With hybrid DFT (HSE06), we obtain for Al1 Be1 Na3 O8 Si2 (P21212) a calculated energy gap of 6.2 eV.

With DFT (r2SCAN), we obtain for Cd1 F6 In1 Li1 (P42nm) a calculated energy gap of 4.7 eV.

Calculations on Ir2 La1 Zn1 Zr1 (I-4m2) with DFT (r2SCAN) yield an intensity reflection coefficient at 450 nm of 50 %, an intensity reflection coefficient at 550 nm of 50 %, an intensity reflection coefficient at 633 nm of 53 % and an intensity reflection coefficient at 650 nm of 52 %.

With DFT (r2SCAN), we obtain for Ca3 Sc1 Se4 (Cmmm) a plasma energy of 2.90 eV, an rms band velocity at the Fermi level of 5.08 ×10⁵ m/s, a figure of merit ρ_0λ of 30.1 ×10⁻¹⁶ Ω m², a minimum plasma frequency of 2.67 eV, a largest principal plasma frequency of 3.22 eV and a ρ_0λ along the best axis of 24.4 ×10⁻¹⁶ Ω m².

With DFT (r2SCAN), we obtain for Y3MgAgAu2In2 (Amm2) a DOS at E_F with SOC of 0.52 per eV per atom.

Calculations on Ba3 Sn12 Sr1 (Pmm2) with DFT (r2SCAN) yield a resistivity–mean free path product along the worst axis of 63.4 ×10⁻¹⁶ Ω m².

Calculations on K4VS4 (P42/nmc) with r2SCAN+rVV10 yield a cell volume per atom of 29 Å³ per atom.

With r2SCAN+rVV10 shifted to the HSE06 gap, we obtain for Rb3Y2NpSe6 (C2/m) a principal refractive index at 589 nm (axis nearly normal to the ab plane) of 2.25, a n(589 nm) at 3° from the a axis of 2.44 and a n_b(589 nm) of 2.58.

With r2SCAN+rVV10, we obtain for C12H14Cl2N4Pd2 (P21/c) a splitting of the top two valence bands of 0.00 eV.

With DFT (r2SCAN), we obtain for Ge1 Pr1 Ti1 (P4/nmm) a lightness (L*) of 74, a redness (a*) of 0.00, a CIE b* of 1 and a chroma in the CIE L*a*b* colour space of 1.

With DFT (r2SCAN), we obtain for Y2ZnIn (Fm-3m) a real relative permittivity (n² − k²) at 633 nm of 1.3 and an absorptive part ε_2 of the complex permittivity for 633 nm light of 23.

Calculations on C12H16CoN2O6 (C2/c) with r2SCAN+rVV10 yield an unsigned quadrupole coupling constant (QCC) of Co of 127 MHz and a highest nuclear quadrupole resonance frequency of cobalt of 24.8 MHz.

Calculations on Ba1 Cu10 P4 (C2/m) with DFT (r2SCAN) yield a mean Ba Bader volume of 23.1 Å³, a mean Cu Bader volume of 12.1 Å³ and a mean P Bader volume of 17.5 Å³.

With DFT (r2SCAN), we obtain for Al2 Au4 La3 (C2/m) a ΔH_f of -0.9 eV per atom.

Calculations on Nb3Ga2N (P4132) with DFT (r2SCAN) yield an imaginary part of the dielectric constant due to interband transitions at 3 eV of 16 and an imaginary part of the dielectric constant due to interband transitions at 5 eV of 12.

Calculations on Ba2 P1 Pt5 (I4mm) with DFT (r2SCAN) yield a volume-normalised absorption cross-section of a small spherical particle in water over 400–700 nm of 15 μm²/μm³ and a volume-normalised absorption cross-section of a small spherical particle in water over 700–1350 nm of 5.8 μm²/μm³.

Calculations on Ce2 Cr1 N3 (Immm) with DFT (r2SCAN) yield a Ce 5d PDOS at E_F (states/eV/Ce atom) of 0.17, a Ce 4f PDOS at E_F (states/eV/Ce atom) of 0.83, a Cr 3d PDOS at E_F (states/eV/Cr atom) of 0.15 and a N 2p PDOS at E_F (states/eV/N atom) of 0.017.

With hybrid DFT (HSE06), we obtain for In2USnTe4 (P2/m) a calculated energy gap of 0.0 eV.

Calculations on Cm2CF2 (P-3m1) with DFT (r2SCAN) yield an average electron effective mass of 0.68 m_e.

Calculations on B3 Cl1 Eu5 O9 (C2221) with hybrid DFT (HSE06) yield a calculated energy gap of 2.3 eV.

With DFT (r2SCAN), we obtain for Ca1 Si3 Sr1 (Cmcm) a Sr 4d PDOS at E_F (states/eV/Sr atom) of 0.42, a Ca 3d PDOS at E_F (states/eV/Ca atom) of 0.38 and a Si 3p PDOS at E_F (states/eV/Si atom) of 0.23.

With r2SCAN+U, we obtain for F6 Hf1 Ti1 (R-3m) an absolute local spin moment on Ti including SOC of 1.41 μ_B.

Calculations on Ru1 Ta2 V1 (Fm-3m) with DFT (r2SCAN) yield a real relative permittivity (n² − k²) at 633 nm of 4.6 and an absorptive part ε_2 of the complex permittivity for 633 nm light of 31.

With r2SCAN + spin-orbit coupling, we obtain for Ba1 Co1 O6 W1 (C2) an orbital moment per Co atom for M ∥ [−0.72 0 1] of 0.025 μ_B and an orbital moment per Co atom for M ∥ [1 0 0.58] of 0.024 μ_B.

With r2SCAN+rVV10, we obtain for K4 Sc1 Se8 Tm3 (R-3m) a density-of-states mass of conduction electrons of 1.1 m_e, a N_c at 300 K of 3.1e+19 cm^-3, an E_CB2 − E_CB1 of 0.01 eV, an effective mass of a hole (m*_h) of 0.65 m_e, a hole DOS effective mass of 1.3 m_e and a hole effective density of states (Nv) at 300 K of 3.8e+19 cm^-3.

With r2SCAN+rVV10, we obtain for sulvanite-type copper vanadium telluride an average partial charge on copper by Bader partitioning of 0.14 e, an average partial charge on vanadium by Bader partitioning of 1.17 e and an average partial charge on tellurium by Bader partitioning of -0.40 e.

With DFT (r2SCAN), we obtain for Fe3Rh2Ir6 (P-1) an absolute local spin moment on Fe including SOC of 3.17 μ_B.

With r2SCAN+rVV10, we obtain for Ag2GaGeTe4 (I-4) a DOS at E_F with SOC of 0.59 per eV per atom.

Calculations on Ca1 Ga1 Pd1 Sr1 (Amm2) with DFT (r2SCAN) yield an electric field gradient V_zz at Ga of 5.64 ×10²¹ V/m², an EFG asymmetry (Ga) of 0.34, an unsigned quadrupole coupling constant (QCC) of Ga of 23.3 MHz and a highest nuclear quadrupole resonance frequency of gallium of 11.9 MHz.

With DFT (r2SCAN), we obtain for La2PdAu3Sn4 (P-4m2) a resistivity–mean free path product along the worst axis of 30.4 ×10⁻¹⁶ Ω m².

With DFT (r2SCAN), we obtain for Fe1 Ga3 Mg2 (Cmcm) a resistivity–mean free path product along the worst axis of 19.0 ×10⁻¹⁶ Ω m² and a transport spin polarisation of 49 %.

With DFT (r2SCAN), we obtain for FrLiLa2O4 (Cmcm) a density-of-states mass of conduction electrons of 0.84 m_e, a N_c at 300 K of 1.9e+19 cm^-3, an E_CB2 − E_CB1 of 0.22 eV, an effective mass of a hole (m*_h) of 4.9 m_e, a hole DOS effective mass of 5.3 m_e and a hole effective density of states (Nv) at 300 K of 3.1e+20 cm^-3.